Calculated properties

r²SCAN+rVV10 gives tetragonal LiKS in P4/nmm a formation energy of -1.44 eV per atom.